Computed values

We ran r²SCAN on the Pd-Au-In compound Pd$_{14}$AuIn [Amm2] and found that its number of electrons in occupied 4d states per Pd atom is 9.3, its band center ε_4d − E$_{F}$ of occupied Pd states is -2.44 eV, its number of electrons in occupied 5d states per Au atom is 9.7, its band center ε_5d − E$_{F}$ of occupied Au states is -4.39 eV, its number of electrons in occupied 5s states per In atom is 1.1 and its band center ε_5s − E$_{F}$ of occupied In states is -6.53 eV. When C$_{7}$H$_{9}$FO$_{2}$ [C2/c] is calculated with r2SCAN+rVV10, the number of electrons in occupied 2p states per C atom is 2.7, the occupied C 2p band centre relative to the VBM is -4.96 eV, the number of electrons in occupied 1s states per H atom is 0.7, the occupied H 1s band centre relative to the VBM is -5.30 eV, the number of electrons in occupied 2p states per O atom is 4.4 and the occupied O 2p band centre relative to the VBM is -3.69 eV.